Computed values

a film of Ag(111) (Fm-3m) on NaBiO3(0001) (R-3) was studied in r2SCAN+rVV10 (remark: this method failed a lab check: work of separation), where its work of separation per unit area equals 1.16 J/m2.
Within r2SCAN+rVV10, a film of MoO3(100) (Pnma) on PdSe2(001) (Pbca) is found to have a work of separation per unit area of 0.343 J/m2, a shortest distance across the interface of 2.92 Å and an interfacial dipole of 2.40 eV.
Within r2SCAN+rVV10, I4/mcm W2B(211) on I-42d CuAlTe2(110) (remark: this method failed a lab check: work of separation) is found to have a work of separation per unit area of 2.01 J/m2.
a film of Ti5Al2C3(0001) (R-3m) on V6C5(0001) (P3_112) was studied in r2SCAN+rVV10, where its work of separation per unit area equals 6.54 J/m2, its shortest distance across the interface equals 2.10 Å and its work function difference (Ti5Al2C3 minus V6C5) equals -0.641 eV.
rock salt-structured VN(001) covered by Co(0001) was studied in r2SCAN+rVV10, where its interface separation energy equals 2.50 J/m2, its adhesion energy W_ad (capped at twice the metal's surface energy) equals 2.50 J/m2, its contact angle equals 91.1 ° and its interface distance d_int equals 1.94 Å.
R-3 YI3(0001) on P-3m1 HfSe2(0001) was studied in r2SCAN+rVV10, where its work of separation per unit area equals 0.196 J/m2, its shortest distance across the interface equals 3.68 Å and its interfacial dipole equals -0.0778 eV.
X1 oxyorthosilicate-structured La2SiO5(−101) covered by Pt(111) was studied in r2SCAN+rVV10 (remark: this method failed a lab check: a work of adhesion's change between two substrates), where its interface separation energy equals 1.16 J/m2, its adhesion energy W_ad (capped at twice the metal's surface energy) equals 1.16 J/m2 and its contact angle equals 117 °.
Within r2SCAN+rVV10, a film of Pd2Si(11-21) (P-62m) on Ru(10-11) (P6_3/mmc), lattice match 3 is found to have a work of separation per unit area of 4.13 J/m2, a shortest distance across the interface of 2.38 Å and a work function difference (Pd2Si minus Ru) of 0.0393 eV.
Within r2SCAN+rVV10, a film of LaMg(111) (Pm-3m) on Ru(10-11) (P6_3/mmc), lattice match 4 is found to have a work of separation per unit area of 3.52 J/m2, a shortest distance across the interface of 2.51 Å and a work function difference (LaMg minus Ru) of -2.59 eV.
Within r2SCAN+rVV10, a film of ZrO2(001) (P4_2/nmc) on ZnO(10-10) (P6_3mc) is found to have a work of separation per unit area of 1.61 J/m2, a shortest distance across the interface of 1.95 Å and an interfacial dipole of 0.470 eV.
Within r2SCAN+rVV10, a film of CuSe2(001) (Pnnm) on YVO4(110) (I4_1/amd) (remark: this method failed a lab check: work of separation) is found to have a work of separation per unit area of 0.518 J/m2.
a film of BaCu2O2(100) (I4_1/amd) on Si(110) (Fd-3m), lattice match 4 was studied in r2SCAN+rVV10, where its work of separation per unit area equals 1.49 J/m2, its shortest distance across the interface equals 1.68 Å and its interfacial dipole equals -2.86 eV.
Within r2SCAN+rVV10, Ccce AuSn4(010) on P21/c HfO2(11-1) (remark: this method failed a lab check: work of separation) is found to have a work of separation per unit area of 0.582 J/m2.
Within r2SCAN+rVV10, R-3m B6O(0001) on P2/c InTaO4(010) is found to have a work of separation per unit area of 3.35 J/m2, a shortest distance across the interface of 1.42 Å and an interfacial dipole of 1.24 eV.
a film of SiC(110) (F-43m) on SrS(100) (Fm-3m), lattice match 2 was studied in r2SCAN+rVV10, where its work of separation per unit area equals 0.727 J/m2, its shortest distance across the interface equals 2.38 Å and its interfacial dipole equals 2.21 eV.
Within r2SCAN+rVV10, P63/mmc MoTe2(0001) on F-43m CdTe(111)B is found to have a work of separation per unit area of 0.354 J/m2, a shortest distance across the interface of 2.86 Å and an interfacial dipole of -0.514 eV.